Crystal	System	Method	Remark	Result
amorphous Ga-Zn mixed oxide with a molar Ga-to-Zn ratio of 1:1	O atom (bonded to 1 Ga and 3 Zn; 3.00 Å from the defect) at an O vacancy with one H 4.0 Å away (charge -1; as H on metal; the missing O was bonded to 2 Ga and 2 Zn; the metals nearest to the vacant site are Ga at 1.3 Å, Zn at 1.8 Å, Zn at 2.1 Å, Zn at 3.2 Å and Zn at 3.4 Å)	LAK on r2SCAN geometries	such values missed their lab check; a learned potential made the glass; metals trap two of the electrons	¹⁷O QCC (C_Q) 3.60 MHz
amorphous Ga-Zn mixed oxide with a molar Ga-to-Zn ratio of 5:1	O atom (bonded to 3 Ga; 3.33 Å from the defect) at an O vacancy (charge +2; the missing O was bonded to 3 Ga; nearest metals Ga at 2.0 Å, Ga at 2.1 Å, Ga at 2.7 Å, Ga at 2.9 Å and Ga at 3.3 Å)	HSE06 on r2SCAN geometries	such values missed their lab check; a learned potential made the glass; includes a lasting rearrangement of the glass	¹⁷O QCC (C_Q) 4.73 MHz
amorphous In-Zn mixed oxide with a molar In-to-Zn ratio of 5:1	O atom (bonded to 2 In and 1 Zn; 3.86 Å from the defect) at an O vacancy (charge 0; the missing O was bonded to 3 In and 1 Zn; nearest metals In at 2.0 Å, In at 2.2 Å, In at 2.5 Å, Zn at 3.3 Å and In at 3.5 Å)	HSE06 on r2SCAN geometries	such values missed their lab check; a learned potential made the glass; it may ionize in a larger cell	¹⁷O QCC (C_Q) 4.10 MHz
In2O3 in the amorphous phase	O atom (bonded to 3 In; 2.92 Å from the defect) at an O vacancy (charge 0; the missing O was bonded to 4 In; nearest metals In at 1.7 Å, In at 2.0 Å, In at 2.3 Å, In at 2.7 Å and In at 3.4 Å)	DFT-r2SCAN	such values missed their lab check; a learned potential made the glass	¹⁷O QCC (C_Q) 4.69 MHz; asymmetry η_Q of the quadrupole coupling tensor 0.85
amorphous In-Ga mixed oxide with a molar In-to-Ga ratio of 1:5	O atom (bonded to 2 In and 2 Ga; 2.59 Å from the defect) at interstitial H (charge -1; as H on metal; nearest metals Ga at 1.6 Å, Ga at 2.3 Å, Ga at 2.4 Å, Ga at 2.9 Å and In at 3.2 Å)	LAK on r2SCAN geometries	such values missed their lab check; a learned potential made the glass; usually not the lowest form at this charge	¹⁷O QCC (C_Q) -2.99 MHz
amorphous Ga-Zn oxide (Ga:Zn = 1:2)	O atom (of a hydroxyl; neighbours Zn at 1.94 Å (which has 4 O), Zn at 2.05 Å (4 O), Zn at 2.25 Å (3 O); H at 0.969 Å; 0.97 Å from the defect) at interstitial H (charge -1; as a hydroxyl; nearest metals Zn at 2.3 Å, Zn at 2.4 Å, Zn at 2.4 Å, Zn at 2.7 Å and Ga at 2.9 Å)	HSE06 on r2SCAN geometries	such values missed their lab check; a learned potential made the glass; it may ionize in a larger cell; metals trap two of the electrons, and in HSE06 such forms are almost never as stable as charge +1; includes a lasting rearrangement of the glass	¹⁷O QCC (C_Q) -5.89 MHz; asymmetry η_Q of the quadrupole coupling tensor 0.70
Ga2O3 in the amorphous phase	O atom (bonded to 3 Ga; 3.30 Å from the defect) at an O vacancy (charge 0; the missing O was bonded to 4 Ga; nearest metals Ga at 1.2 Å, Ga at 1.7 Å, Ga at 2.2 Å, Ga at 2.5 Å and Ga at 3.5 Å)	HSE06 on r2SCAN geometries	such values missed their lab check; a learned potential made the glass	¹⁷O QCC (C_Q) 5.65 MHz
amorphous In-Zn mixed oxide with a molar In-to-Zn ratio of 1:2	O atom (bonded to 1 In and 3 Zn; 3.28 Å from the defect) at an O vacancy (charge +2; the missing O was bonded to 3 Zn; nearest metals Zn at 2.1 Å, Zn at 2.2 Å, Zn at 2.8 Å, Zn at 2.8 Å and Zn at 3.2 Å)	HSE06 on r2SCAN geometries	such values missed their lab check; a learned potential made the glass	¹⁷O QCC (C_Q) 1.62 MHz